Calculated properties

Compound  Symmetry  Method  Result
Gd4Ni4Si7  Cmcm  r²SCAN  density 6.98 g/cm³; energy above competing phases 16 meV/atom; cohesive energy 5.33 eV/atom; states at Fermi level 0.40 per eV per atom
Ti$_{5}$VGa$_{2}$  Fmmm, No. 69  GGA-PBEsol  density 5.85 g/cm³; states at Fermi level 1.35 per eV per atom